Compound, Symmetry, System, Method, Result
Al7P3As2Sb2, R3m, -1.5% biaxial strain in the (0001) plane, WC, volume 23.3 Å³/atom
trigonal Mo4SSe4Te3, #156, -, PBE+D3(BJ), shear modulus (Hill average) 40.25 GPa; Young's modulus (Hill average) 96.46 GPa; elastic constant C11 169.8 GPa; elastic constant C12 36.20 GPa; elastic constant C13 14.13 GPa; elastic constant C33 66.60 GPa